compound & system & theory & remark & activation energy of the defect's diffusivity (charge +1, 100 to 400 °C) [eV] & log10 of the diffusivity's Arrhenius prefactor in cm²/s (charge +1, 100 to 400 °C) \\
\hline
interstitial H in amorphous InGaZnO4 (cooled at 270 K/ps) & 168-atom sample no. 1 & DD-PBE0 + transition-state theory with r²SCAN prefactors & a learned potential made the glass; the activation energy is too high, to judge by measurements & 1.37 & -0.8 \\